When AlIn$_{3}$Te$_{4}$ (I422) is calculated with r2SCAN, the highest zone-centre vibration of the computed cell is 187.7 cm⁻¹.

When Cu$_{2}$Al$_{3}$ (P-3m1) is calculated with EAM (force field), the highest zone-centre vibration of the computed cell is 301.5 cm⁻¹.

We ran HSE06 on LiVCoAl (F-43m) and found that its highest zone-centre vibration of the computed cell is 551.5 cm⁻¹.

We ran LDA on Mg$_{2}$Zn$_{2}$S$_{3}$Se (Cmm2) and found that its highest zone-centre vibration of the computed cell is 354.2 cm⁻¹.

When CrAl3Ga (R-3m) is calculated with r2SCAN, the highest zone-centre vibration of the computed cell is 425.5 cm⁻¹.

We ran SevenNet-l3i5 (machine-learned potential) on LuCo (P2$_{1}$/m) (remark: doubtful: it relaxed to a cell whose proportions differ from the given one's by over 8%) and found that its highest zone-centre vibration of the computed cell is 183.7 cm⁻¹.

We ran r2SCAN on MoWO$_{6}$ (Cmm2) and found that its highest zone-centre vibration of the computed cell is 1037 cm⁻¹.

When La$_{4}$LuSc$_{3}$O$_{12}$ (P-1) is calculated with PBEsol, the highest zone-centre vibration of the computed cell is 654.7 cm⁻¹ and the energy of mixing from LaLuO3 and LaScO3 in the Pnma structure is 6.072 meV/atom.

When La$_{3}$FeO (Pm-3m) is calculated with SevenNet-l3i5 (machine-learned potential), the highest zone-centre vibration of the computed cell is 329.0 cm⁻¹.

When CuAgV2O6 (R3, #146) is calculated with LDA, the highest zone-centre vibration of the computed cell is 750.4 cm⁻¹ and the energy of mixing from CuVO3 and AgVO3 in the R-3 structure is 25.30 meV/atom.

When BrI (Cmcm) is calculated with LDA, the highest zone-centre vibration of the computed cell is 182.4 cm⁻¹.

We ran r2SCAN+D3(BJ)-ATM on InGaScAsS$_{3}$ (Cm) and found that its highest zone-centre vibration of the computed cell is 409.4 cm⁻¹.

We ran PET-OMat-S (machine-learned potential) on Zr3TiTa4Si4 (I4mm) and found that its highest zone-centre vibration of the computed cell is 356.2 cm⁻¹ and its energy of mixing from ZrTaSi and TiTaSi in the P4/nmm structure is 10.25 meV/atom.

We ran HSE06 on Li2SiSeS2 (Cc) and found that its highest zone-centre vibration of the computed cell is 592.4 cm⁻¹ and its energy of mixing from Li2SiSe3 and Li2SiS3 in the Cc structure is -10.40 meV/atom.

When Ca$_{2}$VO$_{3}$ (Immm) (+1.6% [010] uniaxial strain, lateral dimensions fixed) is calculated with HSE06, the highest zone-centre vibration of the computed cell is 504.9 cm⁻¹, the largest spin moment on one atom is 2.416 μB, the energy relative to the unstrained cell is 2.524 meV/atom and the uniaxial stress, positive in tension is 3.967 GPa.

We ran MACE-MPA-0 (machine-learned potential) on NaLi$_{2}$O$_{3}$ (R32) and found that its highest zone-centre vibration of the computed cell is 724.5 cm⁻¹.

When La$_{4}$Te$_{2}$Se$_{2}$H$_{3}$F (Cm) is calculated with HSE06, the highest zone-centre vibration of the computed cell is 990.7 cm⁻¹ and the energy of mixing from La2TeSeH2 and La2TeSeF2 in the P-6m2 structure is 3.263 meV/atom.

When potassium hexafluoroplumbate (P-3m1) is calculated with SevenNet-0 (machine-learned potential), the highest zone-centre vibration of the computed cell is 472.7 cm⁻¹.

When ZnGa2STe2Se (P1) is calculated with r2SCAN, the highest zone-centre vibration of the computed cell is 318.0 cm⁻¹ and the energy of mixing from ZnGa2SSe3 and ZnGa2STe3 in the P1 structure is 13.71 meV/atom.

When Nb$_{3}$Ag$_{2}$ (Fmmm) is calculated with PET-OMat-S (machine-learned potential), the highest zone-centre vibration of the computed cell is 237.3 cm⁻¹.

We ran rVV10 on zinc thiogallate (C2/m) and found that its highest zone-centre vibration of the computed cell is 433.5 cm⁻¹.

When TaCu$_{3}$ (P4/mmm) (at the lattice parameters of FeCu$_{3}$) is calculated with EAM (force field) (remark: doubtful), the highest zone-centre vibration of the computed cell is 298.6 cm⁻¹.

When FeIr$_{3}$ (Fmmm) is calculated with r2SCAN (remark: doubtful), the highest zone-centre vibration of the computed cell is 228.0 cm⁻¹.

When aluminum antimonide is calculated with r2SCAN, the highest zone-centre vibration of the computed cell is 343.0 cm⁻¹.

We ran PBEsol on MgCd3S4 (I-42m) and found that its highest zone-centre vibration of the computed cell is 338.6 cm⁻¹.

When YbAg$_{2}$Si$_{2}$ (Fmmm) is calculated with PET-OMat-S (machine-learned potential), the highest zone-centre vibration of the computed cell is 488.8 cm⁻¹.

When W$_{3}$Co (Pm-3n) is calculated with EAM (force field), the highest zone-centre vibration of the computed cell is 304.6 cm⁻¹.

When In$_{3}$Al$_{2}$AsN$_{2}$P$_{2}$ (Cm) is calculated with PBEsol, the highest zone-centre vibration of the computed cell is 680.1 cm⁻¹ and the energy of mixing from In3Al2N3P2 and In3Al2As3P2 in the Cm structure is 62.00 meV/atom.

When GaPS3Se (P1, #1) is calculated with PBEsol, the highest zone-centre vibration of the computed cell is 553.6 cm⁻¹.

We ran HSE06+D3 on SiSeS (P2$_{1}$) and found that its highest zone-centre vibration of the computed cell is 583.1 cm⁻¹ and its energy of mixing from SiS2 and SiSe2 in the P21/c structure is 4.848 meV/atom.

We ran r2SCAN on MgCdZnSe3 (Imm2) and found that its highest zone-centre vibration of the computed cell is 310.0 cm⁻¹.

When GaPOSeS$_{2}$ (P1) is calculated with r2SCAN, the highest zone-centre vibration of the computed cell is 972.3 cm⁻¹ and the energy of mixing from GaPOS3 and GaPOSe3 in the P1 structure is 0.684 meV/atom.